Q: What does HSE give for Sr3Lu2O5Te [P4/mmm, #123]?
A: The absorption edge at α = 10 μm⁻¹ is 4.307 eV, the spectral reflectance at 589 nm is 12.97 %, the refractive index at 589 nm is 2.126, the imaginary refractive index (589 nm) is 0.000, the refractive index at 193 nm is 2.176 and the imaginary refractive index (193 nm) is 1.182.

Task: estimate the GAM result for NaCuAl2O4 [R-3m, #166] (2 + 2 superlattice).
Answer: absorption edge at α = 10 μm⁻¹ 3.011 eV, spectral reflectance at 589 nm 13.13 %, refractive index at 589 nm 2.131, imaginary refractive index (589 nm) 0.092, refractive index at 193 nm 1.858 and imaginary refractive index (193 nm) 0.456